formula  space group  system  theory  remark  result
TaN (tantalum nitride)  P-6m2  suspended 0.99 nm diameter [10-10]-oriented nanowire, 36 atoms per repeat, as Ta18N18  r²SCAN  this method missed its lab check on elements' work functions; magnetic here, unlike the bulk, perhaps spuriously  work function 4.13 eV
Rh  Fm-3m  free-standing 0.98 nm diameter [100] nanowire, 21 atoms per repeat  RPBE on rescaled r2SCAN geometries  this method missed its lab check on elements' work functions  work function 4.46 eV
S/Al(110) with 8.9 S atoms nm⁻² adsorbed on the originally clean surface  -  0.90 nm² cell  RPBE//r2SCAN+rVV10  a rebuilt layer, which a real surface needn't reach; r2SCAN+rVV10 missed its lab check on level shifts  work function 4.20 eV; change in work function from the unmodified surface 0.17 eV
pseudomorphic Fe on graphene  -  3 monolayers  r2SCAN+rVV10  -  work function 5.32 eV; shortest distance from the first layer to substrate C 2.15 Å; Bader charge per atom of the first layer 0.18 e; magnitude of the top layer's Hirshfeld spin moment per atom 2.78 μB; top layer's d-band centre relative to the Fermi level -1.07 eV
adlayer of acac on Ru(0001)  -  1.59 nm² cell, acac: acetylacetonate  rev-vdW-DF2  -  work function (0.6 per nm²) 4.77 eV; mean Bader charge per adsorbate (0.6 per nm²) -1.04 e; work function (1.3 per nm²) 4.42 eV; mean Bader charge per adsorbate (1.3 per nm²) -1.06 e; work function (1.9 per nm²) 4.08 eV; mean Bader charge per adsorbate (1.9 per nm²) -1.10 e
bare TiSi2 (C54) (001)  -  full inhibitor layer of acetylacetone (enol) (bound by Hacac → C5H7O2* + H*), 1.57 nm² cell, 2.6 molecules per nm²  r2SCAN+rVV10  the slab has a lower form  work function 2.82 eV
atomic Si adsorbed on Si-terminated CoSi2(111)  -  1.12 nm² cell  rev-vdW-DF2  -  work function (0.9 per nm²) 5.03 eV; mean Bader charge per adsorbate (0.9 per nm²) 0.23 e; work function (16.1 per nm²) 5.13 eV; mean Bader charge per adsorbate (16.1 per nm²) 0.04 e; work function (21.5 per nm²) 4.71 eV; mean Bader charge per adsorbate (21.5 per nm²) 0.03 e
RuAl (ruthenium aluminide)  Pm-3m  isolated 1.9 nm thick (110) slab, 9 atomic layers  r²SCAN  this method missed its lab check on elements' work functions; magnetic here, unlike the bulk, perhaps spuriously  work function 4.78 eV
H-covered tetragonal MoSi2(112) surface with Si termination (atomic H adlayer)  -  1.24 nm² cell  rev-vdW-DF2  the surface itself rearranges; at best metastable in rev-vdW-DF2; may be far too high, as forms that rebuild the surface were set aside  work function (23.4 per nm²) 4.32 eV; mean Bader charge per adsorbate (23.4 per nm²) -0.55 e
adlayer of iPr-amd on Al/Co-terminated CoAl(110)  -  1.6 nm² cell, iPr-amd: N,N'-diisopropylacetamidinate  rev-vdW-DF2  a forced packing, past saturation  work function (2.5 per nm²) 3.36 eV; mean Bader charge per adsorbate (2.5 per nm²) -0.66 e
Pt (platinum)  Fm-3m  suspended 0.44 nm diameter [111]-oriented nanowire, 7 atoms per repeat  RPBE on rescaled PBEsol geometries  this method missed its lab check on elements' work functions  work function 4.97 eV
OH-covered Ni/Si-terminated NiSi(010) (b < a < c setting)  -  1.16 nm² cell  rev-vdW-DF2  -  work function (0.9 per nm²) 4.79 eV; mean Bader charge per adsorbate (0.9 per nm²) -0.82 e; work function (6.9 per nm²) 5.00 eV; mean Bader charge per adsorbate (6.9 per nm²) -0.80 e
pseudomorphic Zn/Al(110)  -  3 monolayers  r2SCAN+rVV10  two layers have merged into one denser, buckled layer  work function 4.31 eV; shortest distance from the first layer to substrate Al 2.65 Å; magnitude of the top layer's Hirshfeld spin moment per atom 0.00 μB
Cl/Cu(110) with 16.7 Cl atoms nm⁻² adsorbed on the originally clean surface  -  0.72 nm² cell  rev-vdW-DF2//r2SCAN+rVV10  a rebuilt layer, which a real surface needn't reach; r2SCAN+rVV10 missed its lab check on level shifts  work function 5.76 eV; change in work function from the unmodified surface 1.03 eV
MoP (molybdenum phosphide)  P-6m2  isolated 0.8 nm thick (0001) slab, 5 atomic layers, both faces Mo-terminated, with 5.5 F atoms/nm² adsorbed in an ordered layer on the top face  RPBE on rescaled r2SCAN geometries  this method missed its lab check on elements' work functions  work function (mean of the top and bottom faces) 4.20 eV
B adlayer on the Mo(110) surface  -  1.12 nm² cell  rev-vdW-DF2  lies above a mixture of thinner and denser layers in rev-vdW-DF2  work function (16.9 per nm²) 5.41 eV; mean Bader charge per adsorbate (16.9 per nm²) -0.30 e
Os (osmium)  P6_3/mmc  suspended 0.55 nm diameter [10-10]-oriented nanowire, 8 atoms per repeat  RPBE on rescaled r2SCAN geometries  this method missed its lab check on elements' work functions  work function 4.57 eV
an adlayer of N(CH3)2 on Al-terminated θ-CuAl2(001)  -  1.46 nm² cell  rev-vdW-DF2  -  work function (2.7 per nm²) 2.87 eV; mean Bader charge per adsorbate (2.7 per nm²) -0.95 e; work function (3.4 per nm²) 2.87 eV; mean Bader charge per adsorbate (3.4 per nm²) -0.92 e; work function (4.1 per nm²) 2.90 eV; mean Bader charge per adsorbate (4.1 per nm²) -0.91 e
pseudomorphic Ru/Au(100)  -  1 monolayer  r2SCAN+rVV10  -  work function 4.64 eV; shortest distance from the first layer to substrate Au 2.79 Å; Bader charge per atom of the first layer 0.19 e; magnitude of the top layer's Hirshfeld spin moment per atom 2.30 μB; top layer's d-band centre relative to the Fermi level -1.16 eV
Al3Sc (scandium trialuminide)  Pm-3m  isolated 0.72 nm thick (110) slab, 5 atomic layers, both faces Al-terminated, with 4.2 O atoms/nm² adsorbed in an ordered layer on the top face  PBEsol on rescaled r2SCAN geometries  this method missed its lab check on elements' work functions  work function (mean of the top and bottom faces) 4.06 eV
OH adlayer on the Al-terminated Al3Ta(110) surface  -  1.4 nm² cell  rev-vdW-DF2  -  work function (0.7 per nm²) 3.94 eV; mean Bader charge per adsorbate (0.7 per nm²) -0.95 e; work function (2.2 per nm²) 3.81 eV; mean Bader charge per adsorbate (2.2 per nm²) -0.95 e; work function (4.3 per nm²) 3.67 eV; mean Bader charge per adsorbate (4.3 per nm²) -0.95 e
OH adlayer on the Sc/Si-terminated ScSi(010) surface (c < a < b)  -  1.16 nm² cell  rev-vdW-DF2  -  work function (0.9 per nm²) 3.04 eV; mean Bader charge per adsorbate (0.9 per nm²) -0.75 e; work function (3.4 per nm²) 3.28 eV; mean Bader charge per adsorbate (3.4 per nm²) -0.74 e
initially bare Ir(100), after adsorbing 13.6 H per nm²  -  1.18 nm² cell  RPBE//r2SCAN+rVV10  r2SCAN+rVV10 missed its lab check on level shifts  work function 5.33 eV; change in work function from the unmodified surface -0.07 eV
pseudomorphic Ag on Au(110)  -  3 monolayers  r2SCAN+rVV10  -  work function 4.20 eV; shortest distance from the first layer to substrate Au 2.88 Å; Bader charge per atom of the first layer 0.16 e; magnitude of the top layer's Hirshfeld spin moment per atom 0.00 μB; top layer's d-band centre relative to the Fermi level -4.28 eV
pseudomorphic W on Fe(100)  -  2 monolayers  r2SCAN+rVV10  -  work function 4.88 eV; shortest distance from the first layer to substrate Fe 2.55 Å; Bader charge per atom of the first layer 0.19 e; magnitude of the top layer's Hirshfeld spin moment per atom 0.09 μB; top layer's d-band centre relative to the Fermi level 0.10 eV
WSi2  I4/mmm  free-standing 1.19 nm thick (101) film, 12 atomic layers, both faces Si-terminated and cut 0.99 Å above the next W layer  r²SCAN  this method missed its lab check on elements' work functions  work function 5.11 eV
single Ir atom on unsupported pristine single-layer graphene at 4% equibiaxial tensile strain  -  where it lands, in a periodic sheet of 72 atoms  r2SCAN+rVV10  -  work function (on the atom's side) 4.38 eV
CoSi (cobalt monosilicide)  P2_13  isolated 1.1 nm thick (100) slab, 20 atomic layers, both faces Co/Si-terminated and cut 1.32 Å above the next Co/Si layer  r²SCAN  this method missed its lab check on elements' work functions; magnetic here, unlike the bulk, perhaps spuriously  work function 4.79 eV
TiN (titanium nitride)  Fm-3m  isolated 0.42 nm thick (100) slab, 2 atomic layers  r²SCAN  this method missed its lab check on elements' work functions  work function 2.47 eV
N-adsorbed PtSi(011) (Si termination, axis order b < a < c)  -  1.58 nm² cell  rev-vdW-DF2  the surface itself rearranges; may be far too high, as forms that rebuild the surface were set aside  work function (0.6 per nm²) 5.26 eV; mean Bader charge per adsorbate (0.6 per nm²) -1.92 e
pseudomorphic Pd/Ru(0001)  -  3 monolayers  r2SCAN+rVV10  -  work function 5.38 eV; shortest distance from the first layer to substrate Ru 2.74 Å; Bader charge per atom of the first layer -0.08 e; magnitude of the top layer's Hirshfeld spin moment per atom 0.14 μB; top layer's d-band centre relative to the Fermi level -1.92 eV
I/Ag(111) with 3.5 I atoms nm⁻² adsorbed on the originally clean surface  -  0.86 nm² cell  r2SCAN+rVV10  this method missed its lab check on level shifts  work function 4.95 eV; change in work function from the unmodified surface 0.45 eV